| Compound | Case | Method | Largest Cl-V-N angle [degrees] |
|---|---|---|---|
| gaseous VCl3(NMe2)⁻ | triplet, anion of: trichloro(dimethylamido)vanadium | ωB97X-D3(BJ) | 113 |